Simulation summary

crystal  space group  method  N(E) within ~0.4 eV of EF [states/eV per atom]
Hf3NbCo2  No. 123  HSE12s  0.623